{"formula": "NH2NH adsorbed on Ru(0001) precovered with 1.3 (EtCp) per nm²", "case": "1.59 nm² cell", "xc": "RPBE//rev-vdW-DF2", "remark": "the same calculation in rev-vdW-DF2 missed its lab check on clean surfaces", "ΔE_form (ref. NH3(g) and H2(g)) [eV]": 1.31}
{"formula": "CH3COH adsorbed on Rh(111)", "xc": "RPBE//rev-vdW-DF2", "remark": "the same calculation in rev-vdW-DF2 missed its lab check", "ΔE_f (vs. CH4(g), H2O(g), H2(g)) [eV]": 2.43}
{"formula": "Co(CH3NC(CH3)NCH2) adsorbed on Co/Si-terminated CoSi(100)", "xc": "rev-vdW-DF2", "remark": "this method missed its lab check", "energy of formation from Co(s), CH4(g), NH3(g) and H2(g) [eV]": 3.93}
{"formula": "CH3CH2CH2CH on the (111) surface of platinum", "xc": "rev-vdW-DF2", "remark": "this method missed its lab check", "ΔE_form (ref. CH4(g) and H2(g)) [eV]": 2.22}